DFT results

At the r²SCAN level, ordered Ba0.375Sr0.375Ca0.25 [Immm, #71] (remark: metallic, and in good metals electrons carry most of the heat) shows a bulk over shear modulus of 2.29, a longitudinal sound speed of 2.54 km/s, a transverse sound speed of 1.33 km/s, a mean sound speed of 1.49 km/s, a Debye temperature of 115 K and a minimum lattice thermal conductivity of 0.20 W/(m K). At the r²SCAN+rVV10 level, AmAuRaSe3 [Cmcm, #63] shows a mean Bader basin volume (Ra) of 30.3 Å³, a mean Bader basin volume (Au) of 23.7 Å³, a mean Bader basin volume (Am) of 20.7 Å³ and a mean Bader basin volume (Se) of 31.0 Å³.